DFT results

## clean W(110), reaction Al(iBu)3 → Al(iBu)2* + iBu* (Al(iBu)3 = triisobutylaluminium) at a full inhibitor layer of aniline (bound by aniline → C6H6N* + ½ H2; 2.7 per nm²), in-plane cell area 1.48 nm²
rev-vdW-DF2//r2SCAN+rVV10 results
remark: not checked against measurements; an unconfirmed saddle
transition-state energy (relative to the separated reactants): 1.82 eV
activation barrier (from the adsorbed state): 3.00 eV
shift of the transition-state energy by the inhibitor (inhibited less uninhibited surface, each at its best site): 4.41 eV

## amorphous WO3 with 4.1 OH per nm² (a model of tungsten's native oxide), reaction Ru(tmm)(CO)3 → Ru(tmm)(CO)2* + CO (Ru(tmm)(CO)3 = tricarbonyl(trimethylenemethane)ruthenium) at a full inhibitor layer of 3-hexyne (bound by hexyne + H* → C6H11*; 2.7 per nm²), less one molecule per cell,, 1.46 nm² cell
r2SCAN+rVV10 results
remark: not checked against measurements; from a constrained structure, not a true saddle; one patch of a glass that a learned potential made
transition-state energy (relative to the separated reactants): 1.26 eV
activation barrier (from the adsorbed state): 1.99 eV
shift of the transition-state energy by the inhibitor (inhibited less uninhibited surface, each at its best site): 0.33 eV

## clean Cu(111), reaction [C8H20NSi]* + Ru(EtCp)2 → EtCp* + [C8H20NSi]Ru(EtCp)* (Ru(EtCp)2 = bis(ethylcyclopentadienyl)ruthenium) at a full inhibitor layer of butyl(dimethylamino)dimethylsilane (bound by SiMe2(nBu)(NMe2) → SiC8H20N* + ½ H2; 1.3 per nm²), less one molecule per cell,, in-plane cell area 1.48 nm²
optB88-vdW//r2SCAN+rVV10 results
remark: not checked against measurements; from a constrained structure, not a true saddle
transition-state energy (relative to the separated reactants): 3.38 eV
activation barrier (from the adsorbed state): 4.61 eV

## amorphous HfO2 with 6.7 OH per 100 Å² of surface, reaction [C4H9S]* + HfCp(OMe)3 → OMe* + [C4H9S]Hf(C5H5)(OMe)2 (HfCp(OMe)3 = (cyclopentadienyl)trimethoxohafnium) at a full inhibitor layer of butanethiol (bound by BuSH + OH* → C4H9S* + H2O; 3.3 per nm²), in-plane cell area 1.19 nm²
ωB97M-V//r2SCAN+rVV10 results
remark: not checked against measurements; from a constrained structure, not a true saddle; one patch of a glass that a learned potential made
transition-state energy (relative to the separated reactants): -0.82 eV
activation barrier (from the adsorbed state): 0.02 eV

## clean TiN(100), reaction Ru(tmm)(CO)3 → Ru(tmm)(CO)2* + CO* (Ru(tmm)(CO)3 = tricarbonyl(trimethylenemethane)ruthenium) at a full inhibitor layer of CF3C2H4SH (bound by CF3C2H4SH → C3H4SF3* + ½ H2; 5.6 per nm²), in-plane cell area 1.78 nm²
optB88-vdW//r2SCAN+rVV10 results
remark: not checked against measurements; from a constrained structure, not a true saddle
transition-state energy (relative to the separated reactants): 8.32 eV
activation barrier (from the adsorbed state): 8.69 eV
shift of the transition-state energy by the inhibitor (inhibited less uninhibited surface, each at its best site): 8.89 eV

## amorphous Si3N4 film surface with NH2 and NH site densities of 4.3 and 4.3 nm⁻², respectively, reaction N-H* + Ru(EtCp)2 → N-Ru(EtCp)* + EtCpH (Ru(EtCp)2 = bis(ethylcyclopentadienyl)ruthenium) at a full inhibitor layer of phenol (bound by phenol → C6H5O* + H*; 1.7 per nm²), less one molecule per cell,, in-plane cell area 1.16 nm²
rev-vdW-DF2//r2SCAN+rVV10 results
remark: not checked against measurements; an unconfirmed saddle; its edge-sharing tetrahedra may be unusually reactive; one patch of a glass that a learned potential made; the slab has a lower form
transition-state energy (relative to the separated reactants): 1.27 eV
activation barrier (from the adsorbed state): 2.37 eV
shift of the transition-state energy by the inhibitor (inhibited less uninhibited surface, each at its best site): -0.36 eV

## clean Ru(0001), reaction Hf(NMe2)4 → Hf(NMe2)3* + NMe2* (Hf(NMe2)4 = tetrakis(dimethylamido)hafnium) at a full inhibitor layer of diethyl disulfide (bound by Et2S2 → 2 C2H5S*; 2.5 per nm²), less one molecule per cell,, in-plane cell area 1.57 nm²
optB88-vdW//r2SCAN+rVV10 results
remark: not checked against measurements
transition-state energy (relative to the separated reactants): -0.53 eV
activation barrier (from the adsorbed state): 0.62 eV
shift of the transition-state energy by the inhibitor (inhibited less uninhibited surface, each at its best site): 2.03 eV
reaction energy (from the separated reactants to the adsorbed products): -0.97 eV

## native oxide of Co metal (wurtzite CoO(0001) model, 5.7 bridging OH groups per nm²), reaction Ru(tmm)(CO)3 → C7H5O3Ru* + H* (by C-H scission, and then H2O leaves to the gas; Ru(tmm)(CO)3 = tricarbonyl(trimethylenemethane)ruthenium) at a full inhibitor layer of butylphosphonic acid (bound by BuPO3H2 → PC4H10O3* + H*; 2.8 per nm²), in-plane cell area 1.40 nm²
optB88-vdW//r2SCAN+rVV10 results
remark: not checked against measurements; from a constrained structure, not a true saddle; the highest top is that of the by-product's leaving; this method nearly closes the oxide's gap
transition-state energy (relative to the separated reactants): 2.12 eV
activation barrier (from the adsorbed state): 2.97 eV
energy of an earlier top, at which the bonds change (relative to the separated reactants): 1.53 eV